O<sub>6</sub>SrV<sub>2</sub> (C2/c); vdW-DF2; effective mass of electrons: 2.54 m₀